formula; symmetry; system; functional; remark; ΔEf [eV]
Ba3Nb4O12; Im-3m; neutral H interstitial, 38-atom cell, from the pure elements; MACE-MPA-0 (machine-learned potential); -; 0.64
tetragonal Ti2Ta5Nb; I4/mmm, no. 139; Nb_Ti^0 center, pure-element reservoirs, 32-atom supercell; MACE-MPA-0 (machine-learned potential); -; -0.25
triclinic Pd7Cu4In; P-1, no. 2; Pd_Cu^0 center (next to 3 Cu and 9 Pd), pure-element reservoirs, 24-atom supercell; DFT-PBEsol; -; 0.00
monoclinic In2Ga4PAs5; Cm, no. 8; V_As^0 center (site 2 of 5), pure-element reservoirs, 36-atom supercell; PET-OMat-S (machine-learned potential); -; 2.88
Rb2GeClBr3; Immm; neutral Br vacancy (6-fold site), 35-atom cell, from the pure elements; SOGGA; doubtful: it includes the strain energy of another functional's geometry; 2.97
tetragonal Sc2AgAl2; P4/mbm, no. 127; V_Ag^0 center, pure-element reservoirs, 30-atom supercell; PET-OMat-S (machine-learned potential); -; 1.76
orthorhombic Ti3WMo2B4; Amm2, no. 38; Mo_Ti^0 center (10-fold site), pure-element reservoirs, 30-atom supercell; r2SCAN+SOC; -; 0.12
monoclinic SrLa3Al8; Cm, no. 8; V_La^0 center (next to 12 Al, 1 La and 3 Sr), pure-element reservoirs, 36-atom supercell; DFT-r2SCAN; -; 2.17